{"compound": "CuAu-I ordered InGaAs2", "method": "GGA-PBEsol", "volume [Å³ per atom]": 25.4}